Computed values

r2SCAN meta-GGA run on AgCu2MnS4 in I-42m finished: states at the Fermi level per eV per atom of its element (Ag 4d) = 0.17, states at the Fermi level per eV per atom of its element (Cu 3d) = 0.47, states at the Fermi level per eV per atom of its element (Mn 3d) = 0.50, states at the Fermi level per eV per atom of its element (S 3p) = 0.49
r2SCAN meta-GGA run on Sc2RuGaC in P4/mmm finished: computed band gap = 0.00 eV